[HISS] HfSi2C3 in Imm2, (100) surface, 8.0 Å film: theoretical band gap = 1.83 eV
[HSE12s] Cs2TeO2F4 in C2/m, (010) surface, 12.5 Å film: theoretical band gap = 5.51 eV
[DFT (r2SCAN)] CaPdAlSi2 in I-4m2: theoretical band gap = 0.00 eV
[DFT (r2SCAN)] Ir4Zn5, (110)-oriented film, about 11 Å thick ({100} on the underlying cubic axes): theoretical band gap = 0.00 eV
[DFT (r2SCAN)] Ru4Ni in Immm, (001) surface, 6.5 Å film: theoretical band gap = 0.00 eV
[hybrid DFT (HSE06)] FeCoPtNi in I-4m2, (100) surface, 7.3 Å film: theoretical band gap = 0.00 eV
[hybrid DFT (HSE06)] HfGeSi2O8 in Cmm2: theoretical band gap = 4.70 eV
[hybrid DFT (HSE06)] TiMo11 in Cmmm, (010) surface, 19.9 Å film: theoretical band gap = 0.00 eV
[DFT (PBEsol)] K2CuVSe4 in Fddd, (100) surface, 6.9 Å film (remark: doubtful: the run may have ended in a false, metastable or unconverged electronic or spin state): theoretical band gap = 0.00 eV
[hybrid DFT (HSE06)] Ni8N in Fm-3m, (111) surface, 4.1 Å film: theoretical band gap = 0.00 eV
[DFT (PBEsol)] Nb5Mo3 in P4/mmm, (110) surface, 6.8 Å film: theoretical band gap = 0.00 eV
[r2SCAN+SOC] Ca3YHf2As6 in C2/m: theoretical band gap = 0.00 eV
[r2SCAN+D3(BJ)] 16H polytype of cadmium iodide in P6_3mc: theoretical band gap = 2.70 eV; vs experiment: CdI2 (phase not stated): band gap = 3.48 eV
[hybrid DFT (HSE06)] GeSi4 in I4_1/amd: theoretical band gap = 1.07 eV; vs experiment: Si0.8Ge0.2 (alloy, amorphous): optical gap = 1.62 eV (film, hydrogenated (a-Si1-xGex:H), glow discharge)
[HSE06+D3(BJ)] ZrTeHI in R3m: theoretical band gap = 1.85 eV
[r2SCAN+SOC] Ir3Pt in P4/mmm, (110) surface, 7.7 Å film: theoretical band gap = 0.00 eV
[DFT (PBEsol)] Hf2TaMoGe2 in Pmc2_1: theoretical band gap = 0.00 eV
[DFT (LDA)] CaZnGe in P-62m, (10-10) surface, 6.0 Å film: theoretical band gap = 0.00 eV
[DFT (PBEsol)] hexagonal perovskite cesium vanadium trichloride, (11-20) surface, 7.2 Å film (remark: not the ground state): theoretical band gap = 0.00 eV
[MS1] W3Mo3Al2 in Pmm2: theoretical band gap = 0.00 eV
[DFT (PBEsol)] Pd3AuBi2Sb6 in R-3, (0001) surface, 7.4 Å film: theoretical band gap = 0.00 eV
[hybrid DFT (HSE06)] Ta6CrGa in Pm-3: theoretical band gap = 0.00 eV
[DFT (r2SCAN)] B3AlNP3 in Amm2: theoretical band gap = 0.61 eV
[hybrid DFT (HSE06)] W5Mo in C2/m, (110) surface, 6.0 Å film: theoretical band gap = 0.00 eV